bare Ta(110), ordered monolayer of the phosphonic acid C12H24F3O3P (R-PO(OH)2 → RPO3H* + ½ H2, R = 12,12,12-trifluorododecyl), 3.26 molecules per nm², 1 per cell / optB88-vdW on rev-vdW-DF2 geometries (remark: not checked against measurements; noisy by about 0.05 eV) / work function of the uncoated surface 4.98 eV
cassiterite (tin dioxide), S_i defect, at the energy minimum of the migration path / HSE06 hybrid DFT (remark: a rival form or path lies close; not checked against measurements) / relaxation volume (charge +2, Fermi level at the valence band top) 17.1 Å³ / relaxation volume (charge +2, Fermi level at the conduction band bottom) 34.8 Å³
zinc-blende GaAs in F-43m, Be on Ga's site next to a vacancy of Ga, net spin 2 μB at charge -2 and 1 μB at charge -3 / HISS (remark: the pair isn't bound at some charges; this method missed its lab check) / transition level above valence band (-2/-3) 0.88 eV / transition level below conduction band (-2/-3) 0.84 eV
amorphous InGaZnO4 of low density (4.75 g/cm³), O atom (of a hydroxyl; neighbours Ga at 1.88 Å (which has 4 O), In at 2.14 Å (4 O); H at 0.967 Å; 0.97 Å from the defect) at two interstitial H from a split H2 (charge 0; as one H on metal and a hydroxyl; the metals nearest to either H are Zn at 1.9 Å, In at 1.9 Å, Ga at 2.4 Å, In at 2.5 Å and Zn at 3.2 Å) / r2SCAN meta-GGA (remark: such values missed their lab check; a learned potential made the glass) / quadrupole coupling C_Q of ¹⁷O 7.59 MHz / field-gradient asymmetry η 0.74
amorphous SiO2 with 2.1 OSiMe3 and 2.1 OH per nm², C atom (in C4H8O; bonded to 3 H and C) of reacted butanal (turned into C5H11O (with CH3 from the slab, on Si)), coverage 0.69 per nm² / r²SCAN on r²SCAN+rVV10 geometries (remark: one small patch, and a learned potential made the glass; the surface is metastable, as it has a lower form; other products may be lower) / Bader charge of C (ground state) 0.00 e / Bader charge of C (with the core hole, counting its charge) -1.11 e / adsorbate's gain of Bader electrons with the core hole (which overstates the charge transfer) 0.10
Na substituting for Zr in amorphous Ni50Zr50, arithmetic mean over sites / RPBE on r²SCAN geometries (remark: the same calculation in r2SCAN missed its lab check; a learned potential made the glass; only 1 site gave a value; sites were chosen for an easy hop of the host's atom) / activation energy of the vacancy hop relative to Zr's own (barrier difference less binding) -0.25 eV
the reaction HCHO* → CH2* + O* on Mo(110) precovered with 4.5 N(CH3)2 per nm², 1.12 nm² cell / optB88-vdW//rev-vdW-DF2 (remark: the same calculation in rev-vdW-DF2 missed its lab check on clean surfaces' barriers; the layer rearranges into a higher form than its reference, and a lower one may exist; any barrier to entering the layer is left out) / energy of the transition state relative to the gas-phase reactant -1.17 eV
protolytic ligand substitution of AlH(CH3)2(g) with CH3C(O)OH(g) that produces Al(CH3C(O)O)(CH3)2(g) and releases H2(g) / CCSD(T)//ωB97X-D3(BJ) / reaction enthalpy at 298 K -211.3 kJ/mol
reaction MoCl4* → MoCl3* + Cl* on Si-terminated tetragonal MoSi2(112) precovered with 6.5 CH3 per nm², slab area 1.24 × 10⁻¹⁴ cm² per cell / harmonic transition-state theory on RPBE//rev-vdW-DF2 (remark: the surface itself rearranges; the layer rearranges into a higher form than its reference, and a lower one may exist; the layer has a lower arrangement that the search missed; may include a further rebuilding of the surface; may be too fast, as any rise to the separated fragments isn't counted; the reactant is unbound in this method, so this means little) / log10 of the forward rate constant in s⁻¹ (200 °C) 8.1 / log10 of the forward rate constant in s⁻¹ (300 °C) 8.9 / log10 of the forward rate constant in s⁻¹ (400 °C) 9.5
monoclinic boron carbide (B4C) in Cm, no. 8, Li_i defect, each chemical potential set to the energy per atom of the pure element / rev-vdW-DF2 with HSE06 band edges (remark: a lower state may be missing; not checked against measurements) / formation energy with Fermi level in mid gap 0.81 eV / most stable charge with Fermi level in mid gap 1 e
GeSe2 glass, one Kr atom, bottleneck of one cell, d(center–nearest atom) = 2 Å in the unperturbed host, guest–host d_min = 3.25 Å for Kr···Se / r²SCAN+rVV10 (remark: not checked against measurements; a learned potential made the glass; one of the path's saddles is unconfirmed, so the barrier may be too low) / barrier to permeation (highest point of the easiest path through the glass, relative to the free gas) 0.93 eV / barrier to diffusion (highest point of the easiest path through the glass, relative to the lowest site) 1.09 eV / zero-point correction to the barrier to permeation 0.01 eV
otherwise clean AlN(10-10) surface, reaction SiH3* → SiH2* + H* (decomposition of an adsorbed fragment; the group's H moves to a surface Al atom that is three or more bonds from its site, and its Si atom bonds to a surface N atom that is two bonds from its site) at two bonded surface atoms (Al-H and N-SiH3), simulation box cross-sectional area: 1.23 nm2 / rev-vdW-DF2//r²SCAN+rVV10 (remark: r2SCAN+rVV10 missed its lab check on barriers) / activation barrier 1.15 eV / reverse barrier 0.22 eV
the reaction SiH3Cl* → SiH3* + Cl* on Ni/Si-terminated NiSi(111) precovered with 1.9 dmap per nm², 1.54 nm² cell, dmap: 1-dimethylamino-2-propoxide / rev-vdW-DF2 (remark: this method missed its lab check on clean surfaces' barriers; the layer has a lower arrangement that the search missed; the barrier may be too low, as DFT didn't follow the whole path) / activation barrier from the adsorbed reactant 0.14 eV / reverse activation barrier from the separately adsorbed products 1.17 eV / energy of the transition state relative to the gas-phase reactant -0.52 eV
slab of Pca2_1 Hf0.5Zr0.5O2(111) in contact on both sides with the (111) surface of short-circuited iridium electrodes, 6 cation planes thick, ordered alloy, fcc Ir strained to fit the film, abrupt single-domain model, polarization counted from cubic fluorite, with 1 O added for each outermost cation at its top interface / PBEsol on r²SCAN+rVV10 geometries (remark: not checked against measurements) / difference between the polarities in the two interfaces' mean electron barrier (polarized up minus down) -0.10 eV / energy difference between the polarities (polarized up minus down) -1.05 J/m²
α-aluminum oxide in R-3c, no. 167, Ag_i defect, charge 0, spin 1/2, about C3 symmetry, nucleus: O with 4 Al at 1.92 to 2.11 Å and 1 Ag at 2.27 Å, 4.03 Å from the atom with the most spin, mean of 3 alike / HSE06 hybrid DFT (remark: this charge is never the stable one) / principal ¹⁷O hyperfine value (smallest in size) -3.37 MHz / principal ¹⁷O hyperfine value (middle in size) -3.89 MHz / principal ¹⁷O hyperfine value (largest in size) -7.00 MHz / core-polarization part of the isotropic ¹⁷O hyperfine coupling 0.24 MHz
a free-standing (100) film of 6 cation layers cut from antipolar orthorhombic (Pbca) HfO2, indexed on a 10.0 × 5.2 × 5.0 Å cell, at -1.5% biaxial strain, bare / r²SCAN+rVV10 (remark: not checked against measurements; it may have no barrier to the lower form; only metastable) / surface energy (mean of both faces, relative to the equally strained crystal) 2.47 J/m2 / energy relative to the bulk monoclinic (P21/c) phase without strain 702.5 meV per cation / energy above the lowest structure found for this film 97 meV per cation / magnitude of the difference between its faces' vacuum levels 0.35 eV
bare Ir(111), ordered monolayer of the amine C18H39N (R-NH2 → RNH2*, R = octadecyl) / r²SCAN+rVV10 on rev-vdW-DF2 geometries (remark: this kind of calculation missed its lab check) / packing density with the lowest energy per molecule (out of 3.93, 4.49 and 5.24) 3.93 molecules/nm²
diffusion of the Rh vacancy along the Σ3 (112)[1-10] symmetric tilt grain boundary in CsCl-type RhAl / r2SCAN meta-GGA (remark: not checked against measurements) / segregation energy from the same defect in bulk RhAl (negative if bound) -0.08 eV
4H-silicon carbide, H_i–O_i complex, total spin moment of 1 μB in the 0 charge state and 0 μB in the -1 charge state, with a metastable structure in the -1 charge state / DD-r²SCAN + one-dimensional multiphonon theory with HSE06 coupling (remark: one charge is never the lowest (negative U); such values missed their lab check badly, and real capture can be far faster) / direct multiphonon capture cross-section at 300 K (electron capture at charge 0) 3.9e-15 cm²
Ge at the Rh(111)/TiN(111) coincidence interface with Ti-terminated TiN, interfacial solute density of one atom per 1.00 nm², 16:13 surface cells in coincidence at 13.9°, TiN side strained by -0.4% and -0.4% / DFT (PBEsol) (remark: the same calculation in r2SCAN missed its lab check; an idealized interface, with no sites tried inside the TiN; the conductor would break within itself first) / Rice-Wang change in the work of separation per solute atom (negative if embrittling) (solute on the Rh fracture surface) -0.93 eV
the gas-phase ligand exchange WH(O)2Cl + SiH4 → WH2(O)2 + SiH3Cl / ωB97X-D3(BJ) / W-H distance (new bond in the first product) 1.73 Å / W-H Mayer bond order (new bond in the first product) 0.97 / Hirshfeld charge on the W in the first product 0.78 e / Si-Cl distance (new bond in the second product) 2.05 Å / Si-Cl Mayer bond order (new bond in the second product) 1.13 / Hirshfeld charge on the Si in the second product 0.34 e
amorphous phase of In-Ga-Zn-O with 1:4:1 cation stoichiometry, Ga atom (neighbours O at 1.95, 1.97, 2.02, 2.04 and 2.10 Å; H at 1.66 Å; nearest metal Zn at 2.74 Å; 1.66 Å from the defect) at interstitial H (charge -1; as H on metal; nearest metals Ga at 1.7 Å, Zn at 1.8 Å, Ga at 2.8 Å, Ga at 3.0 Å and Ga at 3.1 Å) / r²SCAN ΔSCF (remark: not checked against measurements; a learned potential made the glass; usually not the lowest form at this charge; without the cell's charged background, about 0.2 eV higher per unit of positive charge) / core-level Ga 2p binding-energy shift (relative to its element's mean in the defect-free film) -0.56 eV
amorphous phase of In-Ga-Zn-O with 2:3:1 cation stoichiometry, In atom (bonded to 5 O and 1 H; to 6 O without the defect; 2.08 Å from the defect) at an O vacancy with one H 3.4 Å away (charge -1; as H on metal; the missing O was bonded to 2 In, 1 Ga and 1 Zn; the metals nearest to the vacant site are In at 1.5 Å, In at 1.8 Å, In at 2.6 Å, In at 2.8 Å and Ga at 3.4 Å) / r2SCAN meta-GGA (remark: such values missed their lab check, which had only other elements; a learned potential made the glass; metals trap two of the electrons, and in HSE06 such forms are almost never as stable as charge +1) / quadrupole coupling C_Q of ¹¹⁵In 211 MHz / field-gradient asymmetry η 0.89
pristine Al(111), surface Al atom (bonded to 8 Al, and to F of the adsorbate; 0.3 Å above the adsorbate-free surface's top heavy atom; one of 2 alike) beside reacted MoF6 (split into F4Mo (on Al) and 2 × F (on Al)), coverage = 0.91/nm2 / PBEsol ΔSCF on r²SCAN+rVV10 geometries (remark: its lab check passed, but had no case like this; other products may be lower) / core-level Al 2p3/2 binding energy (from the Fermi level, calibrated to one measured line) 72.88 eV / core-level Al 2p3/2 binding-energy shift (relative to the substrate's own line) 0.23 eV